Silver-site cadmium (CdAg) in Ag3AuSe2 (space group R32) (1 in 12) was studied in HSE06 hybrid DFT (remark: doubtful: it includes the strain energy of another functional's geometry), where its ΔE_sub equals 0.27 eV.

Within GGA-PBEsol, oxygen-site hydrogen (H_{O}) in zircon-type BiVO4 (1 in 24) is found to have a ΔE_sub of 4.30 eV.